Computed values

Ca-Ir-Au compound CaIrAu in Imma by BLYP → formation energy -0.63 eV/atom
Pt2In3 in P-3m1 by PBEsol → cell volume per atom 19.7 Å³ per atom